DFT results

## VCr₅Mn₆ (Cmmm, No. 65)
r²SCAN results
bulk resistivity times mean free path along the axis where the product is largest: 12.8 ×10⁻¹⁶ Ω m²
spin polarization of the current: 77 %

## Rb2NbSe2S (C2/m)
r2SCAN+rVV10 results
barycentre of the filled part of the S 3p band referenced to the valence band edge Ev: -3.49 eV

## Pd₈Ge₂P (C2/m, No. 12)
r²SCAN results
ε2 at 3 eV excluding the intraband (Drude) term: 12
ε2 at 5 eV excluding the intraband (Drude) term: 7.0

## Cs₂TaAt₆ (I4/mmm, No. 139)
r2SCAN+rVV10 results
me*: 1.40 m_0

## Y₃Bi₂Sb (P3̄m1, No. 164)
r2SCAN+rVV10 results
bulk resistivity times mean free path along the axis where the product is largest: 73.6 ×10⁻¹⁶ Ω m²

## La₄Co₃ (R3̄m, No. 166)
r²SCAN results
remark: metallic, and in good metals electrons carry most of the heat
B/G: 2.19
compressional wave velocity: 3.19 km s⁻¹
shear-wave speed cs: 1.70 km s⁻¹
Debye velocity: 1.90 km s⁻¹
TD: 193 K
minimum phonon thermal conductivity: 0.43 W/m-K

## Sc2W2C3 (C2/m)
r²SCAN results
mean ε2 over 800–2500 nm (interband only, no Drude term): 29

## CrP2O6 (C2/c)
r2SCAN+U results
formation energy relative to the convex hull: 79 meV per atom
density ρ: 3.24 g/cc

## La₃Au₈Ga₃ (C2/m, No. 12)
r²SCAN results
electronic density of states at the Fermi level N(EF): 0.46 per eV per atom

## Y2RhPt (Amm2)
r²SCAN results
ε2 at 0.5 eV excluding the intraband (Drude) term: 35
ε2 at 0.75 eV excluding the intraband (Drude) term: 22
ε2 at 1 eV excluding the intraband (Drude) term: 20
ε2 at 1.25 eV excluding the intraband (Drude) term: 27
ε2 at 1.5 eV excluding the intraband (Drude) term: 27
ε2 at 2 eV excluding the intraband (Drude) term: 22

## Y3GeS2 (P-3m1)
r²SCAN results
CIELAB lightness: 65
CIE a*: 2
CIELAB yellow-blue coordinate b*: 6
C*ab: 6

## ZrAg₅ (C2/m, No. 12)
r²SCAN results
plasma energy: 4.95 eV
Fermi velocity vF (rms): 6.02 ×10⁵ m/s
ρλ: 13.0 ×10⁻¹⁶ Ω m²
minimum unscreened plasma frequency: 3.89 eV
highest plasma frequency ωp in any direction: 6.23 eV
product of bulk resistivity and mean free path (ρ0λ) along the optimal axis: 8.57 ×10⁻¹⁶ Ω m²